hexagonal La$_{2}$O$_{3}$ (space group P$\bar{3}$m1, No. 164), Fe at the La position, net spin 6 μB at charge +1 and 5 μB at charge 0 by HSE06 hybrid DFT (remark: from an extrapolated curve; such values missed their lab check) => relaxation energy in charge state +1, from the equilibrium geometry of charge state 0 0.98 eV, Huang–Rhys factor in charge state +1, starting from the geometry of charge state 0 36
wurtzite ZnO doped with Sc (12.5% of cation sites), charge-compensated by cation vacancies (6.25% of cation sites), stress-free, one quasi-random Zn39Sc6O48 cell by HSE06 hybrid DFT (remark: not checked against measurements) => clamped static relative permittivity perpendicular to the c axis 8.22, κ$_{33}$ (static, fixed strain) 10.63
short-circuited TiN(111)/Hf$_{0.5}$Zr$_{0.5}$O$_{2}$(001)/TiN(111) capacitor with a polar Pca2_1 film and Ti-terminated electrodes, 8 cation planes thick, ordered alloy, rock-salt TiN strained to fit the film, abrupt single-domain model, polarization counted from cubic fluorite, polarized from bottom to top, with one O vacancy between cation planes 5 and 6 from the bottom, on a site that is threefold in the bulk, one per 79 Å², neutral cell by spin-polarized r2SCAN+rVV10 on geometries relaxed without spin (remark: not checked against measurements; the film became distorted at an interface) => uncorrected E$_{form}$ per vacancy with μ set by O$_{2}$ at 0 K 6.73 eV
amorphous HfO$_{2}$ surface carrying 6.7 × 10¹⁴ OH/cm², band of the Hf-O stretch of OH bonded to Hf and Mo (mixed with the skeletal bend at Mo bonded to Cl and four O; Hf-O stretch of O bonded to Hf and Mo; one mode per cell) at the reacting site after the step O-H* + MoO2Cl2 → O-MoO2Cl* + HCl, 1.2 nm² cell by rev-vdW-DF2 (remark: such values missed their lab check in r2SCAN+rVV10; one small patch, and a learned potential made the glass; the product may have lower forms; less sure, as it couples to atoms that were held) => ω$_{harm}$ 375 cm^-1
non-crystalline In–Ga–Zn oxide with [In]:[Ga]:[Zn] = 1:3:6, O atom (bonded to 1 In, 1 Ga and 1 Zn at 1.82 to 2.06 Å) (the 3rd highest in coupling of 3 such), defect-free, quenched sample 7 by LAK on r2SCAN geometries (remark: such values missed their lab check; a learned potential made the glass) => ¹⁷O quadrupole coupling C_Q (eQV_zz/h) 4.58 MHz
bare α-Al2O3(0001), band of the torsion of CH3 bonded to Si (the lower in wavenumber of 2 such; one mode per cell) at the reacting site after the step SiMe3Cl → SiMe3* + Cl*, 1.4 nm² cell by rev-vdW-DF2 (remark: such values missed their lab check in r2SCAN+rVV10; other bonds also changed, which the equation doesn't show; the product may have lower forms) => ω$_{harm}$ 296 cm^-1
amorphous InGaZnO4 (cooled at 3 K/ps), O atom (bonded to 1 Ga and 3 Zn; 3.26 Å from the defect) at an O vacancy with one H 3.6 Å away (charge -1; as H on metal; the missing O was bonded to 2 In and 1 Zn; the metals nearest to the vacant site are Zn at 1.4 Å, Ga at 1.5 Å, In at 2.4 Å, Zn at 2.9 Å and Zn at 3.5 Å) by LAK on r2SCAN geometries (remark: such values missed their lab check; a learned potential made the glass; metals trap two of the electrons, and in HSE06 such forms are almost never as stable as charge +1; the sign means little, as η is near 1) => ¹⁷O quadrupole coupling C_Q (eQV_zz/h) -2.30 MHz
amorphous In-Ga oxide (In:Ga = 1:2), O atom (bonded to 3 In and 1 Ga at 2.11 to 2.19 Å), defect-free, quenched sample 5 by LAK on r2SCAN geometries (remark: such values missed their lab check; a learned potential made the glass) => ¹⁷O quadrupole coupling C_Q (eQV_zz/h) 2.42 MHz
α-cristobalite SiO2(101) with 4.9 single silanols per nm², reaction Ge-O-H* + Zr(NMe2)4 → Ge-O-Zr(NMe2)3* + HNMe2 (next cycle's ligand exchange; following O-H* + GeCl4 → O-GeCl3* + HCl and then O-GeCl3* + H2O → O-GeCl2(OH)* + HCl and then O-GeCl2(OH)* + H2O → O-GeCl(OH)2* + HCl and then O-GeCl(OH)2* + H2O → O-Ge(OH)3* + HCl; the grafted Ge is bonded to one O of the surface), 1.63 nm² cell by r2SCAN+rVV10 => Zr–O interatomic distance for the new bond in the product structure 2.03 Å
Ga at the As site near the In$_{0.5}$Ga$_{0.5}$As(110) interface with Al$_{2}$O$_{3}$ on top, 3.1 Å into the In0.5Ga0.5As from interface 1, the upper (110) face of In0.5Ga0.5As against Al2O3, at a site bonded to 2 Ga + 2 In by r2SCAN meta-GGA (remark: one site in one model; the same calculation in HSE06 missed its lab check) => effective electron correlation energy, U_eff, of the defect in charge state +2 0.38 eV, effective electron correlation energy, U_eff, of the defect in charge state +1 -0.15 eV, effective electron correlation energy, U_eff, of the defect in charge state 0 0.94 eV, effective electron correlation energy, U_eff, of the defect in charge state -1 -0.06 eV
H-terminated Ge(110) (apart from the reaction site), those unreacted Ge-H bonds that were held in place (9 per cell) around the step SiH4(g) → SiH3* + H* (at two bonded surface atoms (bare Ge and bare Ge)), 1.4 nm² cell by finite-field PBEsol (remark: not checked against measurements; the product may have lower forms; each bond is taken as a local mode) => total infrared stretching intensity after the reaction step, polarised perpendicular to the surface 115 km/mol
symmetric [1$\bar{1}$0] tilt boundary Σ19 (116) with N solute in its core in body-centred cubic W, 1.62 solute atoms per nm² by r2SCAN meta-GGA (remark: this method missed its lab check) => solute segregation energy from its most stable site in bulk W to the most favourable segregation site (negative for exothermic segregation) -2.78 eV
Si(100)-(2×1) with two H atoms per dimer, one at each end, N atom (in a molecule with no bond to the surface; bonded to 2 C and Ta; N-C 1.45 Å, N-Ta 1.98 Å) of intact adsorbed Ta(NMe2)5, coverage 0.85 per nm² by PBEsol ΔSCF on r2SCAN+rVV10 geometries (remark: not checked against measurements) => core-level N 1s binding-energy shift (relative to N bonded to 2 C and Ta in gaseous Ta(NMe2)5, 1.45, 1.45 and 1.98 Å from its heavy neighbours) -0.67 eV
bare Cu(110) substrate, ordered monolayer of the amine C18H39N (R-NH2 → RNH2*, R = octadecyl) by BEEF-vdW on rev-vdW-DF2 geometries (remark: not checked against measurements; a thicker slab binds a little more weakly; a small difference, which magnifies errors) => reaction energy ΔE$_{r}$ per molecule inserted into the monolayer (from 3.72 to 4.46 molecules/nm², negative if downhill) -1.7 eV, reaction energy ΔE$_{r}$ per molecule inserted into the monolayer (from 4.46 to 5.58 molecules/nm², negative if downhill) -0.1 eV
non-crystalline In–Ga–Zn oxide with [In]:[Ga]:[Zn] = 2:3:1, Ga atom (bonded to 5 O; 3.94 Å from the defect) at an O vacancy (charge 0; the missing O was bonded to 1 In, 1 Ga and 1 Zn; nearest metals In at 1.8 Å, Ga at 2.0 Å, Zn at 2.2 Å, In at 3.3 Å and In at 3.5 Å) by r2SCAN meta-GGA (remark: such values missed their lab check; a learned potential made the glass; includes a lasting rearrangement of the glass) => quadrupole interaction constant C_Q of the ⁷¹Ga nucleus -22.1 MHz, quadrupolar asymmetry 0.71
Gd,F-codoped t-ZrO$_{2}$ (P42/nmc) with 12.5% Gd on the cation sublattice and 6.25% F on the anion sublattice, stress-free, one quasi-random Zr28Gd4O60F4 cell by r2SCAN+rVV10 => average AIM (Bader) charge of Zr 2.69 e